DFT results

r2SCAN predicts that neutral interstitial Tl (Tl(i)) in SnTlAgF6 [P312, trigonal] (simulation box of 27 atoms) has a M_tot per cell of 0.999 μ_B and a largest atomic spin magnetic moment of 0.200 μ_B.
PBEsol+D3(BJ) predicts that a neutral Br-site vacancy (V(Br)) in ordered GaTeBr0.5I0.5 [Cm, monoclinic] (simulation box of 36 atoms) has a M_tot per cell of 1 μ_B and a largest atomic spin magnetic moment of 0.436 μ_B.